1. HCHO(ads) → HCO(ads) + H(ads) on the Ru(0001) surface: optB88-vdW//rev-vdW-DF2 (remark: not checked against measurements) surface reaction energy ΔE, each adsorbate in its own cell -0.33 eV
2. intermediate for Si-O bond breaking in wet etching of SiO2 by aqueous H2PO4⁻ (cluster model Si(OSiH3)2F-OSiH3), 3 further explicit waters, etchant at 1 mol/L, associative path; at this point: adduct: ωB97M-V/SMD//B3LYP-D4 WBI(Si–O_leaving) 0.65, charge of the central Si in Knizia's intrinsic atomic orbital scheme 1.90 e, IAO partial charge of the leaving oxygen atom -0.99 e
3. initially bare amorphous InGaZnO4, after adsorbing 3.4 HBr per nm², 1.16 nm² cell: r²SCAN+rVV10 (remark: a rebuilt layer, which a real surface needn't reach; one patch of a glass that a learned potential made) number of broken back bonds per cell 4
4. MoS2 in the monolayer limit, one impact of a neutral 5 eV Cl atom, incident along the normal, aimed at a point 0.1 Å from the highest Mo atom, on a line that passes 1.77 Å from S at the top and 1.80 Å from S at the top, slab at 0 K, depths below the host's highest atom, negative above it: r²SCAN molecular dynamics (remark: one trajectory, not a mean) distance between the projectile and the closest atom at time 1.3 fs 3.73 Å, distance between the projectile and the closest atom at time 13 fs 3.19 Å, distance between the projectile and the closest atom at time 24.8 fs 2.68 Å, distance between the projectile and the closest atom at time 40.9 fs 2.18 Å, distance between the projectile and the closest atom at time 47.2 fs 2.08 Å, distance between the projectile and the closest atom at time 75.6 fs 2.30 Å
5. gaseous Ga(CH2tBu)Cl2, name: dichloro(neopentyl)gallium: ωB97X-D3(BJ) center-to-ligand Ga-C separation 1.948 Å, center-to-ligand Ga-Cl separation 2.138 Å, smallest angle subtended at gallium by its carbon and chlorine neighbours 119 deg, ∠(C–Ga–Cl)_max 129 deg, Cl–Ga–Cl valence angle 112 deg
6. gaseous HfCl3⁻, singlet, anion of: hafnium trichloride: ωB97X-D3(BJ) center-to-ligand Hf-Cl separation 2.382 Å, Cl–Hf–Cl valence angle 120 deg
7. amorphous In-Ga-Zn oxide (In:Ga:Zn = 1:3:6), O atom (bonded to 1 In, 1 Ga and 2 Zn at 1.85 to 2.23 Å), defect-free, quenched sample 2: HSE06 on r²SCAN geometries (remark: such values missed their lab check; a learned potential made the glass) ¹⁷O quadrupolar coupling constant C_Q 4.24 MHz
8. product complex of the gas-phase protolysis CoCp(CO)2 + HCl → CoCl(CO)2 + CpH, singlet: r²SCAN-D4//ωB97X-D3(BJ) (remark: not checked against measurements) H(298 K) − ΣH(free reactants, 298 K) 10.3 kJ mol⁻¹
9. RhSi [Pnma], one B atom captured by the Si monovacancy, B next to 6 Rh and 2 Si, including the vacancy's formation, B taken from B2H6 with release of H2, removed Si referred to the pure element: DFT-r2SCAN (remark: not checked against measurements) E_sol (no ZPE) 2.16 eV, solution energy E_sol including zero-point energy 1.77 eV
10. a free-standing (001) film of 6 cation layers cut from polar orthorhombic (Pca21) ZrO2, polar axis c, 1×2 cell, with 1 × (OH⁻ added on the positive face and H⁺ added on the negative face) per 53 Å² cell: LDA on r²SCAN+rVV10 geometries (remark: not checked against measurements) bulk energy of the parent phase with respect to monoclinic P21/c bulk 40.1 meV per cation
11. wurtzite GaN, defect pair of B at the Ga position and Mg at the Ga position, charge -1, atom: Mg with 4 N at 2.02 to 2.09 Å, part of the defect: HSE06 ΔSCF on r²SCAN geometries (remark: such values missed their lab check, which had only other elements; the frozen core may make Mg's shifts 10 to 20% too large) Mg 2p binding energy minus that of magnesium substituting for gallium in charge state -1 0.20 eV
12. reaction W(CH3C(CH2)(CH3)N)* → W* + CH3C(CH2)(CH3)N* on Si-terminated tetragonal WSi2(112): rev-vdW-DF2 (remark: the saddle has no imaginary mode on a rigid slab; the barrier may be too low, as DFT didn't follow the whole path; a much lower path may exist; an earlier saddle may be higher) dTS(W-N), breaking bond 2.80 Å, net adsorbate charge at the transition state from Bader analysis -2.01 e, zero-point energy correction to the forward activation energy -0.03 eV